[r²SCAN on HSE06 geometries] bixbyite indium oxide, Mg replacing In, charge 0, spin 1/2, on the In site with 6 O at a mean 2.19 Å, about C2 symmetry, nucleus: In with 5 O at 2.12 to 2.21 Å, 2.51 Å from the atom with the most spin, mean of 2 alike (remark: a lower, rearranged state exists; the isotropic part lacks core polarization): indium-115 isotropic HFC constant = -139 MHz, ¹¹⁵In anisotropic HF coupling A_aniso (A∥ = A_iso + 2A_aniso) = 2.05 MHz
[DD-PBE0 on HSE06 geometries] IGZO (P2/m, No. 10), complex formed by N replacing O and antisite Zn on the Ga sublattice, Ga and Zn ordered in rows, charge +1, spin 1/2, on the O site with 2 Ga and 2 Zn at a mean 1.99 Å, about Cs symmetry, nucleus: In with 6 O at 2.11 to 2.21 Å, 2.97 Å from the atom with the most spin (remark: this charge is never the stable one; the isotropic part lacks core polarization): indium-115 isotropic HFC constant = -37.2 MHz, ¹¹⁵In anisotropic HF coupling A_aniso (A∥ = A_iso + 2A_aniso) = -0.84 MHz